Calculations on Ba7Cl2F12 (P-6) with r2SCAN yield a conduction-band Fröhlich electron–phonon coupling constant of 4.54, a polaronic binding energy of a conduction electron of 179 meV, a polaron effective mass m*_p (electron) of 2.1 m_0, a hole Fröhlich coupling constant of 16.3 and an average energy of the polar longitudinal-optic modes of 37 meV. With r²SCAN+rVV10 and r²SCAN, we obtain for CdS (P6_3mc) a conduction-band Fröhlich electron–phonon coupling constant of 0.528, a polaronic binding energy of a conduction electron of 20 meV, a polaron effective mass m*_p (electron) of 0.17 m_0, a hole Fröhlich coupling constant of 1.27, a hole polaron stabilization energy of 48 meV and a polaron effective mass m_p* (holes) of 1.4 m_0. With r2SCAN, we obtain for GaLiCl4 (P2_1/c) a conduction-band Fröhlich electron–phonon coupling constant of 3.58, a polaronic binding energy of a conduction electron of 121 meV, a polaron effective mass m*_p (electron) of 1.5 m_0 and an average energy of the polar longitudinal-optic modes of 32 meV. Calculations on Sn2TeSe6 (C2/m) with r²SCAN+rVV10 and r²SCAN yield a conduction-band Fröhlich electron–phonon coupling constant of 0.825, a polaronic binding energy of a conduction electron of 17 meV, a polaron effective mass m*_p (electron) of 0.41 m_0, a hole Fröhlich coupling constant of 0.999, a hole polaron stabilization energy of 20 meV and a polaron effective mass m_p* (holes) of 0.67 m_0. Calculations on AlInBaTe4 (P4/nbm) with r²SCAN+rVV10 and r²SCAN yield a conduction-band Fröhlich electron–phonon coupling constant of 0.651, a polaronic binding energy of a conduction electron of 13 meV, a polaron effective mass m*_p (electron) of 0.28 m_0, a hole Fröhlich coupling constant of 1.32, a hole polaron stabilization energy of 27 meV and an average energy of the polar longitudinal-optic modes of 20 meV. With r2SCAN, we obtain for Pt4Ti3Sb4 (I-42m) a conduction-band Fröhlich electron–phonon coupling constant of 0.205, a polaronic binding energy of a conduction electron of 5.6 meV, a polaron effective mass m*_p (electron) of 0.92 m_0, a hole Fröhlich coupling constant of 0.204, a hole polaron stabilization energy of 5.6 meV and an average energy of the polar longitudinal-optic modes of 27 meV. Calculations on Li2C6H4O8S2·2H2O (P-1) with r²SCAN+rVV10 and r²SCAN yield a conduction-band Fröhlich electron–phonon coupling constant of 6.11, a hole Fröhlich coupling constant of 7.98 and an average energy of the polar longitudinal-optic modes of 77 meV. Calculations on Bi2GeO5 (Cmc2_1) with r2SCAN yield a conduction-band Fröhlich electron–phonon coupling constant of 2.38, a polaronic binding energy of a conduction electron of 115 meV, a polaron effective mass m*_p (electron) of 0.89 m_0, a hole Fröhlich coupling constant of 4.70, a hole polaron stabilization energy of 237 meV and an average energy of the polar longitudinal-optic modes of 47 meV.